{"compound": "In2Al3As4Sb", "space_group": "Imm2", "method": "PBEsol", "volume [Å³ per atom]": 26.1}
{"compound": "orthorhombic CdMnOS", "space_group": "Pmmn, No. 59", "system": "up-up-down-down magnetic structure", "method": "PBEsol", "mean distance to the nearest neighbour [Å]": 2.293}
{"compound": "orthorhombic BiO4Sc", "space_group": "Cmmm, No. 65", "system": "(010)-plane biaxial strain: +0.5%", "method": "HSE06", "lattice constant a [Å]": 6.754, "lattice constant b [Å]": 6.973, "lattice constant c [Å]": 3.287, "density [g/cm³]": 6.820, "mean distance to the nearest neighbour [Å]": 2.087, "shortest distance from O to its first shell of neighbours [Å]": 2.054}
{"compound": "rhombohedral HfS6SnZr", "space_group": "R-3, No. 148", "method": "rev-vdW-DF2", "formation energy [eV per atom]": -1.28}